First-principles data

crystal & symmetry & system & method & DOS within ~0.2 eV of E$_{F}$ [states/eV per atom] \\
\hline
LaPtAl & Pnma & (001) surface, 3.9 Å film & HSE06 & 0.619 \\